Calculated properties

[r2SCAN+rVV10] gallium(II) selenide(112) surface (I-4): surface energy = 0.45 J/m²
[HSE] LiSc2Cr3O6(CO3)2 (P-1): theoretical band gap = 4.47 eV
[r2SCAN+rVV10] La₂GeTe₄ (Pbam): volume = 33.4 Å³ per atom
[r²SCAN] SnGe2 (C2/m): density = 5.47 g/cm³, energy above competing phases = 39 meV/atom, cohesive energy = 3.63 eV/atom, states at Fermi level = 0.01 per eV per atom
[r²SCAN] Ba₆Hf₃TaMoTcO₁₈ (P4mm): bulk modulus = 172 GPa
[r²SCAN] PdSc₂O₄ (P2₁/c): net moment = 0.00 μB per atom
[r2SCAN+rVV10] B3AsO6 (R3): volume = 11.1 Å³ per atom
[r2SCAN+rVV10] Cu₂MnHfS₄ (C2/m): energy of formation = -1.02 eV per atom
[r2SCAN+rVV10] NbCuSiSb (P4/nmm): density = 7.69 g/cm³, energy above competing phases = 56 meV/atom, cohesive energy = 4.98 eV/atom, states at Fermi level = 0.22 per eV per atom
[r2SCAN+U+rVV10] Cu₂NiO₃ (Pmmn): energy of formation = -0.93 eV per atom
[r²SCAN] K2IF (P4/nmm): density = 2.99 g/cm³, cohesive energy = 3.27 eV/atom
[r²SCAN] Sc3Co4Pd2In3 (I4/mmm): shear modulus = 65 GPa, Young's modulus = 164 GPa
[r²SCAN] K₄FeTe₃ (C2/c): theoretical band gap = 1.19 eV
[r2SCAN+D4] GeSb₄Se₄ (P3m1): density = 5.79 g/cm³, energy above competing phases = 35 meV/atom
[diffusion Monte Carlo on cohesion (with LDA's fixed nodes)] lithium scandium oxide (I4₁/amd): cohesive energy by diffusion Monte Carlo = 6.07 eV per atom
[r2SCAN+U] La3Cu2GaO9 (P-3c1): volume = 11.7 Å³ per atom
[r²SCAN] Ta₂CuB₂ (R-3m): volume = 12.0 Å³ per atom
[r2SCAN+rVV10] BeGe₂P₂ (P222): density = 3.91 g/cm³, energy above competing phases = 29 meV/atom, cohesive energy = 4.06 eV/atom
[HSE] CdZn₂TeSe₂ (Cmc2₁): theoretical band gap = 2.04 eV
[r2SCAN+rVV10] LaSi₃As₅ (Pnma): volume = 23.5 Å³ per atom
[r²SCAN] Ti5Co8Rh2In5 (I4/m): energy of formation = -0.36 eV per atom
[r²SCAN] Zr₂IrPd₅ (P4/mmm): energy given off on taking up N2 = 1.99 eV per molecule, mass that the first step takes up as N2 = 1.0 %
[r²SCAN] LaTh₃Co₈ (P-4m2): density = 9.66 g/cm³, energy above competing phases = 59 meV/atom, cohesive energy = 5.01 eV/atom, states at Fermi level = 0.64 per eV per atom
[r²SCAN] Y₃SiN₄F (P6₃mc): density = 5.05 g/cm³, energy above competing phases = 52 meV/atom, cohesive energy = 6.24 eV/atom
[r2SCAN+U+rVV10] CrMoF₇ (P-1): density = 4.16 g/cm³, energy above competing phases = 7 meV/atom
[r2SCAN+rVV10] Ba₃Mn₂Cu₄As₂Te₄ (I4/mmm): energy of formation = -0.87 eV per atom
[r²SCAN] CaAl₄As₄S (Amm2): theoretical least direct gap = 2.20 eV
[r2SCAN+U] Fe₂₁Ga₇O₄₀ (C2): energy of formation = -1.77 eV per atom
[r²SCAN] Ti₄Fe₇CuSn₂Ge₂ (Cmm2): volume = 13.5 Å³ per atom
[r²SCAN] CaLa2ZrSe6 (C2/m): density = 5.51 g/cm³, energy above competing phases = 74 meV/atom, cohesive energy = 5.14 eV/atom
[r²SCAN] Y₆CrGe (P4/mmm): volume = 28.2 Å³ per atom
[G0W0 with the Bethe-Salpeter equation (from r2SCAN)] strontium fluorosilicate (R-3m): theoretical optical gap by G0W0 and the Bethe-Salpeter equation = 11.42 eV, energy of the lowest direct exciton by G0W0 and the Bethe-Salpeter equation = 11.42 eV, theoretical binding energy of the exciton that the optical gap counts = 1.42 eV